{"compound": "RbAuZnS2", "space_group": "Cmme, No. 67", "system": "neutral Vac_Rb, 30-atom cell, from the pure elements", "method": "HSE06", "remark": "doubtful: it includes the strain energy of another functional's geometry", "defect formation energy [eV]": 3.12}
{"compound": "La3YSc2O9", "space_group": "Cm, No. 8", "system": "neutral Vac_Sc (4-fold site), 45-atom cell", "method": "r²SCAN", "M_tot per cell [Bohr magnetons]": 1, "largest on-site spin moment [Bohr magnetons]": 0.559}